Within DFT (r2SCAN), K2MgGeS4 (I-42m) is found to have a theoretical band gap of 3.36 eV.